Computed values

short-circuited Ru(0001)/ZrO2(001)/Ru(0001) capacitor with a polar Pca2_1 film, 8 cation planes thick, hcp Ru strained to fit the film, abrupt single-domain model, polarization counted from cubic fluorite, polarized from bottom to top, with one O moved from the film's outermost layer into the electrode at the top interface, one per 80 Å², neutral cell by r²SCAN+rVV10 (remark: not checked against measurements; the electrode is strained by up to 5.5%) => distance from the emptied site to the nearest Zr (after relaxation) 1.99 Å, distance from the emptied site to the nearest Ru (after relaxation) 2.31 Å, distance from the emptied site to the nearest O (after relaxation) 2.04 Å, distance from the moved O to the nearest Ru (after relaxation) 1.90 Å
reaction Ni(iPr-amd)2(g) + 5 Al(CH3CH(CH2)CH3)3(g) → NiAl3(s) + 2 Al(CH3CH(CH2)CH3)2(iPr-amd)(g) + 11 CH3C(CH2)CH3(g) + 11/2 H2(g), iPr-amd: N,N'-diisopropylacetamidinate by ωB97M-V with measured sublimation enthalpies and rev-vdW-DF2's formation energy of the solid (remark: this method missed its lab check) => reaction enthalpy at 298 K 1.32 eV
amorphous gallium zinc oxide with an atomic Ga:Zn ratio of 1:1, O atom (neighbours Ga at 1.97 Å (which has 4 O), Zn at 1.97 Å (4 O), Ga at 1.98 Å (4 O), Zn at 2.13 Å (4 O); 2.61 Å from the defect) at an O vacancy holding two H (charge 0; as two H on metals; the missing O was bonded to 2 Ga and 1 Zn; nearest metals Ga at 1.8 Å, Zn at 2.0 Å, Zn at 3.0 Å, Zn at 3.1 Å and Ga at 3.2 Å) by HSE06 on r²SCAN geometries (remark: such values missed their lab check; a learned potential made the glass; includes a lasting rearrangement of the glass) => quadrupole coupling C_Q of ¹⁷O 5.52 MHz, field-gradient asymmetry η 0.87
Ti in place of one Co atom in the top plane of the Co/Si-terminated CoSi2(110) surface by BEEF-vdW on rescaled rev-vdW-DF2 geometries (remark: the same calculation in rev-vdW-DF2 missed its lab check on pure metals) => substitution energy (Ti taken from solid Ti, Co returned to ferromagnetic solid Co) 0.23 eV
amorphous gallium zinc oxide with an atomic Ga:Zn ratio of 1:2, O atom (neighbours Zn at 1.92 Å (which has 3 O), Zn at 1.93 Å (4 O), Zn at 1.95 Å (4 O), Zn at 2.08 Å (5 O); 3.52 Å from the defect) at an O vacancy holding one H (charge 0; as H on metal; the missing O was bonded to 1 Ga and 3 Zn; nearest metals Zn at 1.7 Å, Zn at 2.0 Å, Zn at 2.1 Å, Ga at 2.2 Å and Zn at 3.3 Å) by HSE06 on r²SCAN geometries (remark: not checked against measurements; a learned potential made the glass; this form is never the stable one in HSE06) => isotropic ¹⁷O hyperfine coupling -50.9 MHz, principal ¹⁷O hyperfine value (smallest in size) -41.4 MHz, principal ¹⁷O hyperfine value (middle in size) -41.8 MHz, principal ¹⁷O hyperfine value (largest in size) -69.6 MHz
amorphous SiO2 with a surface OH density of 4.1 nm⁻², band of the bend of OH bonded to Si (mixed with the Si-O stretch of OH bonded to Si; motion of the slab's own bonds; the lower in wavenumber of 2 such; one mode per cell) at the reacting site after the step O-H* + Si(nPr)(OMe)3 → O-Si(OMe)3* + C3H8, cell area 1.5 nm² by rev-vdW-DF2 (remark: such values missed their lab check in r2SCAN+rVV10; one small patch, and a learned potential made the glass; the product may have lower forms) => harmonic wavenumber 1049 cm-1
rock-salt MgO with 4 Cd for Mg in 16 formula units, one quasi-random cell, stress-free, space group P1 by HSE06 on r²SCAN+rVV10 geometries (remark: not checked against measurements) => calculated band gap 3.57 eV
divanadium nitride (space group P-31m, no. 162), interstitial Cd (Cd_i) diffusion by PBEsol on r²SCAN geometries (remark: not checked against measurements) => migration barrier (within the (001) plane) 1.70 eV, migration barrier (in all three dimensions) 2.68 eV, solution energy at the highest saddle (against bulk Cd) 9.28 eV